intermetallic Mn4Ir3Al (space group P4/mmm, tetragonal) by r2SCAN → formation energy per atom -0.53 eV atom⁻¹
Pd8Si (space group I4/mmm) by r2SCAN → calculated density 11.16 g/cm³, decomposition energy ΔE_d (compound minus competing phases) 83 meV per atom, E_coh 4.36 eV atom⁻¹, total DOS at the Fermi energy 1.11 per eV per atom
Zn3Fe2Al4Te12 (space group P1) by r²SCAN+rVV10 → bulk modulus B_0 35 GPa
CoZnPF (space group P4/nmm, tetragonal) by r²SCAN+rVV10 (remark: the magnetic order is undecided) → magnetization M 0.05 μB/atom